{"formula": "single Na adatom on monolayer WS2", "xc": "transition-state theory on PBEsol with r²SCAN+rVV10's prefactor", "remark": "the same calculation in r2SCAN+rVV10 missed its lab check on barriers; only a scale, as the barrier is under 3 kT", "hop frequency per pathway in the easiest direction at 25 °C [s⁻¹]": 2.1e+11, "hop frequency per pathway in the easiest direction at 100 °C [s⁻¹]": 3.4e+11, "hop frequency per pathway in the easiest direction at 250 °C [s⁻¹]": 6e+11, "hop frequency per pathway in the easiest direction at 400 °C [s⁻¹]": 8.3e+11}